With v2-sregTM, we obtain for an AgPdY₂(110) slab (space group P4/mmm) (t_film = 19.8 Å) a WF of 3.35 eV.

Calculations on the (100) surface of YNiCuSi2 (space group I-4m2) (9.8 Å film) with HSE yield a WF of 4.32 eV.